Q: What does DD-RSH-CAM give for titanium at an interstitial site (Ti_i) in AlSb [F-43m] (remark: a lower state may be missing; a less sure level; this method missed its lab check on levels)?
A: The zero-phonon line for electron capture in charge state +2 is 1.34 eV, the Franck-Condon shift d_FC for capture of an electron by a center of charge +2 is 0.11 eV, the mean phonon energy E_ph for capture of an electron by the +2 charge state is 34 meV, the lower bound on the Huang–Rhys factor S for electron capture in charge state +2 is 3.1, the classical barrier height E_b for radiationless electron capture at defect charge +2 is 3.62 eV and the peak photon energy emitted if electron capture by the +2 charge state is radiative is 1.24 eV.

Q: What does r2SCAN with HSE06 band edges give for palladium at an interstitial site (Pd_i) in ZrO2 [P42/nmc] (remark: a lower state may be missing)?
A: The zero-phonon line for hole capture in charge state +1 is 2.98 eV, the lattice relaxation energy for hole capture by the +1 charge state is 1.19 eV, the mean phonon energy ħω for hole capture at q = +1 is 54 meV, the lower bound on the Huang–Rhys factor S for hole capture in charge state +1 is 22.1, the classical barrier for nonradiative hole capture in charge state +1 is 0.68 eV and the PL FWHM (300 K, hole capture, initial charge +1) is 0.67 eV.

Task: estimate the r2SCAN with HSE06 band edges result for tungsten incorporated on the titanium sublattice (WTi) in Pb2ZrTiO6 [R3m] (remark: a charge may not be stable).
Answer: zero-phonon line for hole capture in charge state +1 2.97 eV, lattice relaxation energy for hole capture by the +1 charge state 0.75 eV, mean phonon energy ħω for hole capture at q = +1 88 meV, lower bound on the Huang–Rhys factor S for hole capture in charge state +1 8.5, classical barrier for nonradiative hole capture in charge state +1 1.64 eV and PL FWHM (300 K, hole capture, initial charge +1) 0.63 eV

Task: estimate the r2SCAN+rVV10 with HSE06 band edges result for titanium at an interstitial site (Ti_i) in monoclinic As2Se3 (remark: a lower state may be missing).
Answer: zero-phonon line for hole capture in charge state +1 1.15 eV, lattice relaxation energy for hole capture by the +1 charge state 0.12 eV, mean phonon energy ħω for hole capture at q = +1 15 meV, lower bound on the Huang–Rhys factor S for hole capture in charge state +1 8.4, classical barrier for nonradiative hole capture in charge state +1 2.12 eV and PL FWHM (300 K, hole capture, initial charge +1) 0.19 eV